Computed values

Co(0001) with 25% of its top-layer atoms replaced by Zr
functional: RPBE
remark: the added element's arrangement is assumed
Zr d-band center relative to E_F, topmost layer: 0.72 eV